Crystal & Symmetry & Theory & Atomic volume [Å^3/atom] \\
\hline
monoclinic Cd5Zn3Te8 & Cm & DFT (PBE) & 33.6 \\